Computed values

Formula  Case  Method  Result
SiH(SiH₃)₂-SiH₃ (Si cluster model), second transition state of Si-Si bond cleavage by HF₂⁻ in aqueous solution  no further explicit waters, etchant at 1 mol/L, direct path with no adduct; at this point: H transfer  B3LYP-D4/C-PCM  Si-Si distance (bond to the leaving group) 3.717 Å; magnitude of the imaginary frequency 415 cm-1
the second intermediate in the aqueous cleavage of the Si-Si bond of Si(OH)F-Si on an edge of a ten-atom cage cut from silicon and capped with H, as on a (100) face (a cluster model of silicon) by F⁻ with NH4⁺  3 further explicit waters, etchant at 1 mol/L, its parts already together, associative path; at this point: with the bond broken and a new group on the center  B3LYP-D4/C-PCM  Si-Si distance (bond to the leaving group) 4.146 Å
intermediate in the aqueous oxidation of the Si-Si bond of SiH2-Si on an edge of a ten-atom cage cut from silicon and capped with H, as on a (100) face (a cluster model of silicon) by peracetic acid with HF  3 further explicit waters, etchant at 1 mol/L, its parts already together, multistep oxidation; at this point: adduct  B3LYP-D4/C-PCM  Si-Si distance (bond to the leaving group) 2.374 Å; Si-O distance (new bond) 1.940 Å; angle between the new bond and the bond to the leaving group 82 degrees
first intermediate formed when NH₂O⁻ cleaves the Si-Si bond of SiHF₂-SiH₃ (a cluster model of silicon) in aqueous solution  3 further explicit waters, etchant at 1 mol/L, associative path; at this point: adduct  B3LYP-D4/C-PCM  Si-Si distance (bond to the leaving group) 2.361 Å; Si-O distance (new bond) 1.816 Å; angle between the new bond and the bond to the leaving group 89 degrees
second intermediate in the aqueous cleavage of the Si-Si bond of Si(OH)2-Si on an edge of a ten-atom cage cut from silicon and capped with H, as on a (100) face (a cluster model of silicon) by water (helped by H3PO4)  3 further explicit waters, etchant at 1 mol/L, associative path; at this point: with the bond broken and a new group on the center  B3LYP-D4/C-PCM  Si-Si distance (bond to the leaving group) 4.247 Å
TS1 for OH⁻-induced cleavage of the Si-Si bond of the Si cluster model SiH(SiH₃)₂-SiH₃ in water  6 further explicit waters, etchant at 1 mol/L, associative path; at this point: Si-O forms  B3LYP-D4/C-PCM  Si-Si distance (bond to the leaving group) 2.411 Å; magnitude of the imaginary frequency 110 cm-1; Si-O distance (forming bond) 2.240 Å; angle between the forming bond and the bond to the leaving group 176 degrees
SiF₃-SiH₂SiH₃ (Si cluster model), second transition state of Si-Si bond cleavage by OH⁻ in aqueous solution  3 further explicit waters, etchant at 1 mol/L, associative path; at this point: 2 H transfers  B3LYP-D4/C-PCM  Si-Si distance (bond to the leaving group) 2.341 Å; magnitude of the imaginary frequency 302 cm-1
the intermediate in the aqueous oxidation of the Si-Si bond of SiH3-SiH3 (a cluster model of silicon) by H2O2 with HCl  3 further explicit waters, etchant at 1 mol/L, its parts already together, multistep oxidation; at this point: adduct  B3LYP-D4/C-PCM  Si-Si distance (bond to the leaving group) 2.349 Å; Si-O distance (new bond) 2.147 Å; angle between the new bond and the bond to the leaving group 86 degrees